[r2SCAN meta-GGA] amorphous In-Ga-Zn oxide (In:Ga:Zn = 4:1:1), Ga atom (with a share of the trapped electrons; neighbours O at 1.87, 1.88 and 1.96 Å; nearest metal Zn at 2.49 Å; 1.74 Å from the defect) at an O vacancy (charge 0; the missing O was bonded to 2 In, 1 Ga and 1 Zn; nearest metals Zn at 1.7 Å, Ga at 1.7 Å, In at 2.4 Å, In at 2.4 Å and Ga at 3.3 Å) (remark: such values missed their lab check; a learned potential made the glass): quadrupole coupling C_Q of ⁷¹Ga = 22.2 MHz, field-gradient asymmetry η = 0.53
[transition-state theory with Eckart tunneling on ωB97M-V//ωB97X-D3(BJ)] the gas-phase abstraction Sn(CH3)4 + O → Sn(CH2)(CH3)3 + OH: log10 of the reaction probability per collision (100 °C, high-pressure limit) = -4.1, log10 of the reaction probability per collision (200 °C, high-pressure limit) = -3.8, log10 of the reaction probability per collision (300 °C, high-pressure limit) = -3.5, log10 of the reaction probability per collision (400 °C, high-pressure limit) = -3.3
[r2SCAN on HSE06 geometries] monoclinic HfO2, C on the O site adjacent to W on the Hf site (C(O)–W(Hf)), charge -2, spin 1, on the O site with 4 Hf at a mean 2.20 Å, about C1 symmetry, nucleus: W with 1 C at 2.04 Å and 6 O at 2.07 to 2.23 Å, part of the defect and with the most spin: net spin on the atom (in its Voronoi cell) = 1.336 electrons
[BEEF-vdW on rescaled rev-vdW-DF2 geometries] In_Al in NiAl(100) (Al termination, depth 2.9 Å) (remark: the same calculation in rev-vdW-DF2 missed its lab check on pure metals; the clean slab may be magnetic): substitution energy (In taken from gaseous InH3 minus 3/2 H2, Al returned to solid Al) = -0.50 eV
[PBEsol ΔSCF on r2SCAN geometries] amorphous Ta2O5 film with TiN(001) top and bottom electrodes and 5.2 × 10¹⁴ cm⁻² of extra oxygen, Ti atom (bonded to 1 O at 1.80 Å and 4 N at 1.98 to 2.28 Å; 2.3 Å from the defect's centre; in the electrode's outer plane) at an N vacancy (in the electrode's outer plane) in a stack (remark: atoms' shifts narrowly missed their lab check; one small model of the interface): core-level Ti 2p3/2 binding energy (from the Fermi level, calibrated to one measured line) = 456.10 eV, core-level Ti 2p binding-energy shift (relative to the mean line inside the electrode without the defect) = 0.60 eV, initial-state part of the Ti 2p shift (relative to the mean line inside the electrode without the defect) = 0.26 eV, final-state (screening) part of the Ti 2p shift (relative to the mean line inside the electrode without the defect) = 0.34 eV
[HSE06+D3(BJ)//r2SCAN+rVV10] individual Fe adatom on the (2×1) reconstruction of Si(100) with all dimer atoms singly H-terminated, including reactions with the surface (remark: the same calculation in r2SCAN+rVV10 missed its lab check; an atom lies within the surface; it reacts with the surface, and a lower structure may well be missing): binding energy against the free atom (positive if bound) = 2.12 eV
[rev-vdW-DF2//r2SCAN+rVV10] clean GaSb(110), reaction As4(g) → As4* (adsorption of a growth species), 1.58 nm² cell (remark: not checked against measurements): adsorption energy (negative if bound) = -0.71 eV
[HISS] O-site Cl in amorphous In-Ga mixed oxide ([In]:[Ga] = 1:5), Ga–O bond distances of 1.85, 1.90 and 1.91 Å at this oxygen site before the defect is introduced (remark: a learned potential made the glass; not checked against measurements; one site in one model; includes a lasting rearrangement of the glass): reaction energy of filling the O vacancy (negative if favourable) (from ½Cl2, charge 0 when empty and +1 when filled, Fermi level at the conduction band minimum) = -0.91 eV, reaction energy of filling the O vacancy (negative if favourable) (from ½Cl2, charge +2 when empty and +1 when filled, Fermi level at the conduction band minimum) = -2.26 eV
[transition-state theory on HSE06-D3(BJ)//r2SCAN+rVV10 with a ωB97M-V cluster correction] Ge(111) with a monolayer of H (one on each outermost Ge atom), etch step (*Ge)Si(OH)3 + H2O(g) → *GeH + Si(OH)4(g) (H2O breaking the last Si-Ge back bond), A_cell = 1.25 nm² (remark: r2SCAN+rVV10 missed its lab check on barriers): log10 of the rate of crossing the barrier in s⁻¹ (from the gas at 1 Torr, per free site, 25 °C) = -12.1, log10 of the rate of crossing the barrier in s⁻¹ (from the gas at 1 Torr, per free site, 250 °C) = -6.1, log10 of the rate of crossing the barrier in s⁻¹ (from the gas at 1 Torr, per free site, 600 °C) = -2.8, log10 of the rate constant of crossing the barrier in s⁻¹ (from the adsorbed state, 25 °C) = -8.4, log10 of the rate constant of crossing the barrier in s⁻¹ (from the adsorbed state, 250 °C) = 0.4, log10 of the rate constant of crossing the barrier in s⁻¹ (from the adsorbed state, 600 °C) = 5.0
[RPBE] volume diffusion of zirconium in rhodium (remark: the same calculation in r2SCAN missed its lab check): energy of the substitutional Zr above the most stable state of Zr there = 0.00 eV, energy of the pair of substitutional Zr and a vacancy on Rh sites above the most stable state of Zr there = 1.56 eV
[r2SCAN+rVV10] α-cristobalite SiO2(101) with a single-silanol surface concentration of 4.9 × 10¹⁴ cm⁻², reaction La-O-H* + SiH3(NiPr2) → La-O-SiH3* + HNiPr2 (next cycle's ligand exchange; following O-H* + LaCp3 → O-La(C5H5)2* + CpH and then O-La(C5H5)2* + H2O → O-La(C5H5)(OH)* + CpH and then O-La(C5H5)(OH)* + H2O → O-La(OH)2* + CpH; the grafted La is bonded to two O and two OH of the surface), A_cell = 1.63 nm² (remark: the reference surface relaxed to a lower form; the starting fragment isn't quite the equation's): length of the new Si-O bond in the product = 1.66 Å
[DD-r2SCAN] 4H-SiC, C antisite on the Si site adjacent to Mg on the Si site (C(Si)–Mg(Si)), Si_k–Si_k site pair, M(q = -1) = 1 μ_B, M(q = -2) = 0 μ_B: mass-weighted displacement ΔQ between the charge states (-1/-2) = 0.79 amu^½ Å, largest displacement of an atom between the charge states (-1/-2) = 0.08 Å